The Hf-Ca pair (HfAl–CaAl) in wurtzite AlN (charge +1, spin 1/2, about C1 symmetry, nucleus: Al with 4 N at 1.85 to 1.90 Å, 1.9 Å from the atom with the most spin, the higher in isotropic coupling's size of 2 such) was studied in hybrid DFT (HSE06) (remark: the isotropic part lacks core polarization), where its smallest-magnitude principal value of the ²⁷Al hyperfine tensor equals -26.8 MHz, its intermediate-magnitude principal component of A(²⁷Al) equals -29.0 MHz and its largest-magnitude principal value of the ²⁷Al hyperfine tensor equals -29.7 MHz.